According to hybrid DFT (HSE06), neutral O in an interstitial position in Rb2HgC4N4 (I41/amd, #141) (44 atoms per supercell) (remark: doubtful: differences from other cells or methods may come from unequal k-meshes, smearings or other settings) has a maximum spin magnetic moment on a single atom of 1.872 μ_B.

According to DFT (LDA), Mg2MnI6 (magnesium manganese iodide) (P-31m, #162) has a maximum spin magnetic moment on a single atom of 4.736 μ_B.

According to r²SCAN+rVV10, CaSc4NiO8 (R3m) has a maximum spin magnetic moment on a single atom of 1.667 μ_B.

At the DFT (r2SCAN) level, HfNb2Cr2N5 (hafnium niobium chromium nitride) (R3m, #160) shows a maximum spin magnetic moment on a single atom of 2.507 μ_B.